{"compound": "hexagonal Sc2AgSiN4", "space_group": "P-6m2, #187", "system": "on the lattice of Sc2AgGeN4", "method": "LDA", "remark": "doubtful", "average DOS within approximately ±0.2 eV of the Fermi level [states/eV per atom]": 0.187}